low-density non-crystalline InGaZnO4 (mass density 5.24 g/cm³), Ga atom (bonded to 5 O; 3.67 Å from the defect) at interstitial H (charge -1; as a hydroxyl; nearest metals In at 2.6 Å, Zn at 2.6 Å, Ga at 3.0 Å, Ga at 3.0 Å and Ga at 3.1 Å)
functional: LAK on r2SCAN geometries
remark: such values missed their lab check; a learned potential made the glass; metals trap two of the electrons, and in HSE06 such forms are almost never as stable as charge +1
⁷¹Ga quadrupolar coupling constant C_Q: 18.6 MHz